DFT results

wurtzite AlN with 41.7% Er on the cation sublattice, stress-free, one Al28Er20N48 SQS, homogeneous ferroelectric reversal along the path through the layered-hexagonal nonpolar reference / r2SCAN+rVV10 (remark: this method missed its lab check; real films switch at far lower fields) / intrinsic coercive field from the maximum slope of the switching path, forward 15.4 MV/cm / homogeneous-switching coercive field from the path's steepest slope, backward 18.3 MV/cm
half-monolayer (2×1) phase of O in triply coordinated sites on Mo(110), C atom (in C2H5; bonded to 3 H and C) of reacted AlEt3 (split into C4H10Al (on O) and C2H5 (on Mo)), adsorbed at an areal density of 0.89/nm² / r2SCAN ΔSCF on r2SCAN+rVV10 geometries (remark: not checked against measurements; other products may be lower) / core-level C 1s binding-energy shift (relative to C bonded to 3 H and C in gaseous AlEt3, after adding the adsorbate-free surface's work function) -1.07 eV / initial-state part of the C 1s shift (relative to C bonded to 3 H and C in gaseous AlEt3, after adding the adsorbate-free surface's work function) 1.23 eV / final-state (screening) part of the C 1s shift (relative to C bonded to 3 H and C in gaseous AlEt3, after adding the adsorbate-free surface's work function) -2.30 eV